Calculated properties

Formula, Symmetry, Case, Method, Remark, Computed band gap [eV], experiment
C10H2CuF12O4, P-1, external pressure of 1 GPa, PBEsol+DMFT, -, 2.62, -
Mn3Ga, P63/mmc, external pressure of 6 GPa, PBEsol+DMFT, not the ground state, 0.00, "Mn3Ga (tetragonal DO22, I4/mmm) at ambient pressure: band gap = 0 eV (a metal, no gap)"